First-principles data

r2SCAN+U predicts that Na3Fe3TiO8 (P2/m) has a formation energy from the elements of -2.09 eV atom⁻¹.
r2SCAN+rVV10 predicts that TaBSe (R-3m) has a formation energy from the elements of -0.88 eV atom⁻¹.